| Compound | Case | Functional | Remark | log10 of the rate constant from the adsorbed state in s⁻¹ at 250 °C |
|---|---|---|---|---|
| a-SiO2 with an OH site density of 4.1 sites/nm² | reaction O-[C3H9Si]* + Ru(dmpd)2 → O-Ru(dmpd)* + [C3H9Si]dmpd (Ru(dmpd)2 = bis(2,4-dimethylpentadienyl)ruthenium) at a full inhibitor layer of (dimethylamino)trimethylsilane (bound by SiMe3(NMe2) + H* → SiC3H9* + C2H7N; 2.8 per nm²), less one molecule per cell,, lateral cell area 1.45 nm², under 10 Pa of gas | transition-state theory on HSE06-D3(BJ)//r2SCAN+rVV10 | not checked against measurements; from a constrained structure, not a true saddle; one patch of a glass that a learned potential made; the slab has a lower form; with estimated vibrations | -14.8 |